Computed values

Formula	System	Method	Remark	Result
AlB2-type tantalum diboride	-	r2SCAN + Boltzmann transport	this method missed its lab check	ρa(295 K), phonon-limited 11.6 μΩ cm; ρc(295 K), phonon-limited 11.3 μΩ cm; average electrical resistivity over crystal directions at 295 K, phonon scattering only 11.5 μΩ cm
non-crystalline Si₃N₄ with 4.3 surface NH₂ and 4.3 surface NH per square nanometer	reaction N-H* + ZrCl4 → N-ZrCl3* + HCl, surface cell area 1.16 nm², p = 10 Pa	transition-state theory on HSE06-D3(BJ)//r2SCAN+rVV10	r2SCAN+rVV10 missed its lab check on sticking probabilities; an unconfirmed saddle; its edge-sharing tetrahedra may be unusually reactive; one patch of a glass that a learned potential made; the slab has a lower form; with estimated vibrations	log10 of the site-normalized net reaction rate in s⁻¹ at 150 °C, with competing channels neglected -0.7; log10 of the site-normalized net reaction rate in s⁻¹ at 250 °C, with competing channels neglected 2.1; log10 of the site-normalized net reaction rate in s⁻¹ at 350 °C, with competing channels neglected 3.6; log10 of the site-normalized net reaction rate in s⁻¹ at 450 °C, with competing channels neglected 4.1
gas-phase reaction AlBr3(NH2Me) → AlBr3 + MeNH2	-	PBE0-D3(BJ)	this method missed its lab check	enthalpy of bond dissociation at 298 K 170.5 kJ/mol; entropy of reaction at 298 K and 1 bar 157 J/(mol K)
a-InGaZnO₄ (low density, 5.24 g/cc)	Ga atom (bonded to 4 O at 1.80 to 1.87 Å), pristine, quenched model 1	r2SCAN with semicore states	such values missed their lab check; a learned potential made the glass	C_Q (e²qQ/h) of ⁷¹Ga -14.2 MHz